Computed values

clean Ru(0001) surface, acetic acid adsorbed, supercell area 1.01 nm², p_gas = 10 Pa
functional: transition-state theory on rev-vdW-DF2//r²SCAN+rVV10
remark: this method missed its lab check on desorption
log10 θeq of the intact molecule at 250 °C, neglecting reactions: -3.9

clean W(110) surface, bis(cyclopentadienyl)dihydridomolybdenum adsorbed on a full inhibitor layer of acetic acid (bound by AcOH → C2H3O2* + ½ H2; 7.4 per nm²), less one molecule per cell,, supercell area 1.48 nm², p_gas = 10 Pa
functional: transition-state theory on rev-vdW-DF2//r²SCAN+rVV10
remark: not checked against measurements; with estimated vibrations
log10 θeq of the intact molecule at 250 °C, neglecting reactions: -10.4

methylated a-SiO2 (SiOCH model) with 2.8 Si-CH3 and 1.4 OH per nm², (benzene)(1,3-cyclohexadiene)ruthenium adsorbed on a full inhibitor layer of (dimethylamino)trimethylsilane (bound by SiMe3(NMe2) + H* → SiC3H9* + C2H7N; 0.7 per nm²), supercell area 1.45 nm², p_gas = 10 Pa
functional: transition-state theory on r²SCAN+rVV10
remark: not checked against measurements; one patch of a glass that a learned potential made; the slab may have a lower form; with estimated vibrations
log10 θeq of the intact molecule at 250 °C, neglecting reactions: -8.8

a-Si3N4 surface bearing 4.3 NH2 groups and 4.3 NH groups per nm², MoO2Cl2 adsorbed on a full inhibitor layer of acetic acid (bound by AcOH + NH2* → C2H3O2* + NH3; 4.3 per nm²), less one molecule per cell,, supercell area 1.16 nm², p_gas = 10 Pa
functional: transition-state theory on rev-vdW-DF2//r²SCAN+rVV10
remark: not checked against measurements; one patch of a glass that a learned potential made; the slab has a lower form; with estimated vibrations
log10 θeq of the intact molecule at 400 °C, neglecting reactions: -5.6

amorphous Al2O3 with 7.2 OH/nm², (cyclopentadienyl)trimethoxohafnium adsorbed, supercell area 1.11 nm², p_gas = 10 Pa
functional: transition-state theory on optB88-vdW//r²SCAN+rVV10
remark: not checked against measurements; one patch of a glass that a learned potential made; the slab has a lower form
log10 θeq of the intact molecule at 250 °C, neglecting reactions: -0.9

clean Mo(110) surface, tetrakis(dimethylamido)hafnium adsorbed on a full inhibitor layer of butylphosphonic acid (bound by BuPO3H2 → PC4H10O3* + ½ H2; 5.9 per nm²), supercell area 1.54 nm², p_gas = 10 Pa
functional: transition-state theory on rev-vdW-DF2//r²SCAN+rVV10
remark: not checked against measurements; with estimated vibrations
log10 θeq of the intact molecule at 250 °C, neglecting reactions: -11.5

Cu2O(100) with 5.6 bridging OH/nm² (model of native copper oxide), bis(cyclopentadienyl)ruthenium adsorbed, supercell area 1.43 nm², p_gas = 10 Pa
functional: transition-state theory on r²SCAN+rVV10
remark: not checked against measurements
log10 θeq of the intact molecule at 250 °C, neglecting reactions: -4.5

clean Cu(111) surface, (cyclopentadienyl)tris(dimethylamido)hafnium adsorbed on a full inhibitor layer of ethanethiol (bound by EtSH → C2H5S* + ½ H2; 6.1 per nm²), less one molecule per cell,, supercell area 1.48 nm², p_gas = 10 Pa
functional: transition-state theory on rev-vdW-DF2//r²SCAN+rVV10
remark: not checked against measurements; with estimated vibrations
log10 θeq of the intact molecule at 250 °C, neglecting reactions: -10.5

TiN(111) with θ(O) = 1 at the next N sites and θ(H) = 1/3 on top of the O, MoO2Cl2 adsorbed on a full inhibitor layer of trimethoxy(propyl)silane (bound by Si(nPr)(OMe)3 + H* → SiC5H13O2* + CH4O; 1.8 per nm²), supercell area 1.62 nm², p_gas = 10 Pa
functional: transition-state theory on r²SCAN+rVV10
remark: not checked against measurements; the adsorbed precursor is ionized, so this holds only at about one per cell; with estimated vibrations
log10 θeq of the intact molecule at 400 °C, neglecting reactions: -6.5

hydroxylated m-ZrO2(-111) slab carrying 4.5 bridging OH per nm², butanal adsorbed, supercell area 1.33 nm², p_gas = 10 Pa
functional: transition-state theory on r²SCAN+rVV10
remark: not checked against measurements; includes a rearrangement of the surface
log10 θeq of the intact molecule at 250 °C, neglecting reactions: -2.8

amorphous HfO2 with 6.7 OH/nm², methoxo(methyl)bis(methylcyclopentadienyl)hafnium adsorbed on a full inhibitor layer of butylphosphonic acid (bound by BuPO3H2 + OH* → PC4H10O3* + H2O; 3.3 per nm²), supercell area 1.19 nm², p_gas = 10 Pa
functional: transition-state theory on rev-vdW-DF2//r²SCAN+rVV10
remark: not checked against measurements; one patch of a glass that a learned potential made; with estimated vibrations
log10 θeq of the intact molecule at 250 °C, neglecting reactions: -8.0

AlN(0001) with θ(NH2) = 0.75 and θ(NH3) = 0.25 on top-layer Al, holding the chemisorbed fragment from N-H* + MoOCl4 → N-MoOCl3* + HCl, H2 adsorbed, supercell area 1.00 nm², p_gas = 10 Pa
functional: transition-state theory on optB88-vdW//r²SCAN+rVV10
remark: not checked against measurements; the polar slab has an unscreened field; the precursor's own reaction is doubtful; the reference surface relaxed to a lower form
log10 θeq of the intact molecule at 250 °C, neglecting reactions: -7.3

amorphous Ta2O5 with 4.7 OH/nm², tetrakis(dimethylamido)hafnium adsorbed on a full inhibitor layer of trimethoxy(propyl)silane (bound by Si(nPr)(OMe)3 + H* → SiC5H13O2* + CH4O; 1.6 per nm²), supercell area 1.27 nm², p_gas = 10 Pa
functional: transition-state theory on rev-vdW-DF2//r²SCAN+rVV10
remark: not checked against measurements; one patch of a glass that a learned potential made; the slab has a lower form; with estimated vibrations
log10 θeq of the intact molecule at 250 °C, neglecting reactions: -8.5

bare CoSi2(111), ending in a Si-Co-Si trilayer, butanethiol adsorbed, 1.10 nm² cell, gas at 10 Pa
functional: transition-state theory on optB88-vdW//r²SCAN+rVV10
remark: not checked against measurements
log10 θeq of the intact molecule at 250 °C, neglecting reactions: -3.8

a-WO3 surface (4.1 OH nm⁻²) representing the native oxide of tungsten, HfCl4 adsorbed on a full inhibitor layer of (dimethylamino)trimethylsilane (bound by SiMe3(NMe2) + H* → SiC3H9* + C2H7N; 2.7 per nm²), less one molecule per cell,, supercell area 1.46 nm², p_gas = 10 Pa
functional: transition-state theory on optB88-vdW//r²SCAN+rVV10
remark: not checked against measurements; one patch of a glass that a learned potential made; with estimated vibrations
log10 θeq of the intact molecule at 250 °C, neglecting reactions: -2.5

Co native oxide surface model: wurtzite CoO(0001), 5.7 OH/nm², all bridging, bis(ethylcyclopentadienyl)ruthenium adsorbed on a full inhibitor layer of aniline (bound by aniline + OH* → C6H6N* + H2O; 3.6 per nm²), less one molecule per cell,, supercell area 1.40 nm², p_gas = 10 Pa
functional: transition-state theory on r²SCAN+rVV10
remark: not checked against measurements; the reference layer relaxed to a lower form; with estimated vibrations
log10 θeq of the intact molecule at 250 °C, neglecting reactions: -4.7